Simulation summary

La$_2$Ni$_3$RhSb$_4$ (space group No. 115), recoil-free γ-ray resonance absorption by antimony-121 / r2SCAN / average Mössbauer isomer shift (IS) referenced to InSb 1.23 mm/s